Q: What does r2SCAN molecular dynamics give for the recoil ejection of HCl from the surface of rearranged form of bare monoclinic HfO2(001), then modified (added HCl: 8.5 per nm²) (kick along the outward normal to the group HCl as a whole, which has no covalent bonds to the surface and whose Cl is outermost, 1.06 nm² cell at 0 K, one trajectory after a recoil of 0.1816 eV)?
A: The instantaneous restoring force experienced by the HCl moiety at time 52.3 fs is 0.08 eV/Å and the instantaneous restoring force experienced by the HCl moiety at time 110.8 fs is 0.06 eV/Å.

Task: estimate the HSE06//r2SCAN+rVV10 result for the reaction O(surface) + H2S(g) → S(surface) + H2O(g) on initially bare rutile GeO2(110), after replacing 2.8 O per nm² by S (A = 1.07 nm² per surface cell) (remark: not checked against measurements; sensitive to the slab's thickness).
Answer: cumulative average reaction energy up to this coverage, starting from zero 0.11 eV and average reaction energy from 1.9 per nm² to this coverage 0.28 eV

Q: What does ωB97X-D3(BJ) give for the gas-phase ligand exchange Pt(CH3)3Cp + Zn(C2H5)2 → Pt(C2H5)(CH3)2Cp + Zn(C2H5)(CH3)?
A: The length of the newly formed Pt–C bond in the first product is 2.05 angstrom, the Mayer bond order between the newly bonded Pt and C atoms in the first product is 0.91, the Hirshfeld charge of Pt in the first product is 0.49 e, the length of the newly formed Zn–C bond in the second product is 1.94 angstrom, the second-product Mayer bond order for the newly created Zn–C bond is 1.01 and the charge on the zinc centre in the second product by Hirshfeld partitioning is 0.48 e.

Q: What does rev-vdW-DF2 give for SiH$_{4}$ on CoSi$_{2}$(111) with Si termination and an Cl precoverage of 9.9 per nm² (lateral cell area: 1.12 nm²) (remark: this method missed its lab check on clean surfaces; the surface itself rearranges; the layer has a lower arrangement that the search missed; may include a further rebuilding of the surface)?
A: The adsorption energy E$_{ads}$ (negative = bound) is -0.18 eV and the change in adsorption energy relative to the clean surface (positive = weaker binding) is 0.03 eV.